DFT results

| crystal | symmetry | method | intensity reflection coefficient at 450 nm [%] | intensity reflection coefficient at 550 nm [%] | intensity reflection coefficient at 633 nm [%] | intensity reflection coefficient at 650 nm [%] |
|---|---|---|---|---|---|---|
| Ga2CuNi4La | R-3m | DFT-r2SCAN | 52 | 62 | 63 | 63 |
| Cu4Mn3Ge2 | P-62m | DFT-r2SCAN | 50 | 54 | 57 | 58 |
| Sn2AlCaBa2 | Ibam | DFT-r2SCAN | 49 | 49 | 46 | 45 |
| PtSr2Ge3 | Pmm2 | DFT-r2SCAN | 46 | 44 | 45 | 45 |
| Nb5SnSe8 | C2/m | DFT-r2SCAN | 35 | 44 | 47 | 48 |
| SnAu2La2 | P4/mbm | DFT-r2SCAN | 49 | 55 | 60 | 61 |
| PtCoSe4 | C2/m | r2SCAN+rVV10 | 54 | 50 | 46 | 46 |
| In4Zn3MgLa2 | P-4m2 | DFT-r2SCAN | 57 | 54 | 57 | 58 |
| ScAlSi | Cmcm | DFT-r2SCAN | 51 | 56 | 56 | 56 |
| Y2Au4Zn3Al | P-4m2 | DFT-r2SCAN | 41 | 65 | 72 | 73 |
| Mg2LaLiGe2 | P-3m1 | DFT-r2SCAN | 46 | 48 | 46 | 46 |
| CdRu2Sc3 | P4/mmm | DFT-r2SCAN | 43 | 44 | 45 | 45 |
| Sn3InRh2Ca2 | Cm | DFT-r2SCAN | 42 | 46 | 45 | 46 |
| Zr2IrP | P21/m | DFT-r2SCAN | 44 | 46 | 48 | 48 |
| Al9Co2La | I41/amd | DFT-r2SCAN | 55 | 59 | 60 | 60 |
| Pt5VGe | P4/mmm | DFT-r2SCAN | 63 | 63 | 59 | 59 |